DFT results

r²SCAN run on tetragonal PtPd2BaAs2 (space group I4/mmm, No. 139) finished: permittivity at 633 nm (ε1) = 3.7, permittivity at 633 nm (ε2) = 6.2
r2SCAN+rVV10 run on monoclinic Y2LaCaTe4 (space group P2/m, No. 10) finished: permittivity at 633 nm (ε1) = 0.18, permittivity at 633 nm (ε2) = 2.6
r²SCAN run on rhombohedral SnNi2Ca (space group R-3m, No. 166) finished: permittivity at 633 nm (ε1) = 0.48, permittivity at 633 nm (ε2) = 8.5
r²SCAN run on tetragonal Zn5AuNi4 (space group P4/mmm, No. 123) finished: permittivity at 633 nm (ε1) = -8.6, permittivity at 633 nm (ε2) = 13
r²SCAN run on Au5In3 (space group Cmmm) finished: permittivity at 633 nm (ε1) = -22, permittivity at 633 nm (ε2) = 16
r²SCAN run on tetragonal Sc4Y5 (space group I4/mmm, No. 139) finished: permittivity at 633 nm (ε1) = -3.8, permittivity at 633 nm (ε2) = 16
r²SCAN run on orthorhombic PdAgO2 (space group Pmmm, No. 47) finished: permittivity at 633 nm (ε1) = 1.3, permittivity at 633 nm (ε2) = 5.5
r²SCAN run on hexagonal Ni5Mo (space group P-62m, No. 189) finished: permittivity at 633 nm (ε1) = 4.5, permittivity at 633 nm (ε2) = 34
r²SCAN run on Zr4ZnSb (space group P4/mcc) finished: permittivity at 633 nm (ε1) = 1.9, permittivity at 633 nm (ε2) = 21
r²SCAN run on trigonal NiCo2Sb6 (space group P-31m, No. 162) finished: permittivity at 633 nm (ε1) = 3.6, permittivity at 633 nm (ε2) = 41
r²SCAN run on orthorhombic Ir2TiMg2 (space group Cmmm, No. 65) finished: permittivity at 633 nm (ε1) = 8.6, permittivity at 633 nm (ε2) = 28
r²SCAN run on Y3Ni4Si4 (space group Immm) finished: permittivity at 633 nm (ε1) = 5.9, permittivity at 633 nm (ε2) = 17
r2SCAN+rVV10 run on 1T-MnSe2 finished: permittivity at 633 nm (ε1) = 6.6, permittivity at 633 nm (ε2) = 15
r²SCAN run on triclinic Al3Au6Sr (space group P1, No. 1) finished: permittivity at 633 nm (ε1) = -11, permittivity at 633 nm (ε2) = 19
r²SCAN run on ScNi2B (space group P6222) finished: permittivity at 633 nm (ε1) = 1.4, permittivity at 633 nm (ε2) = 21
r²SCAN run on TiTaNbMo (space group Imm2) finished: permittivity at 633 nm (ε1) = -3.6, permittivity at 633 nm (ε2) = 20
r²SCAN run on tetragonal Sn3AuPd4Ca2 (space group P-4m2, No. 115) finished: permittivity at 633 nm (ε1) = -11, permittivity at 633 nm (ε2) = 9.2
r²SCAN run on cubic CuPd12B4 (space group Im-3, No. 204) finished: permittivity at 633 nm (ε1) = -2.5, permittivity at 633 nm (ε2) = 21
r2SCAN+rVV10 run on cubic Pd2AgTe4 (space group Fd-3m, No. 227) finished: permittivity at 633 nm (ε1) = -1.5, permittivity at 633 nm (ε2) = 14
r²SCAN run on Y2RuIrZn (space group Imm2) finished: permittivity at 633 nm (ε1) = -0.19, permittivity at 633 nm (ε2) = 16
r²SCAN run on Ni4GeB (space group C2/c) finished: permittivity at 633 nm (ε1) = -7.2, permittivity at 633 nm (ε2) = 17
r²SCAN run on hexagonal Hf2CBi (space group P6_3/mmc, No. 194) finished: permittivity at 633 nm (ε1) = -3.6, permittivity at 633 nm (ε2) = 16
r²SCAN run on monoclinic Al8IrRh2 (space group Cm, No. 8) finished: permittivity at 633 nm (ε1) = 3.7, permittivity at 633 nm (ε2) = 14
r²SCAN run on La4PtAu3 (space group Pmm2) finished: permittivity at 633 nm (ε1) = -7.5, permittivity at 633 nm (ε2) = 12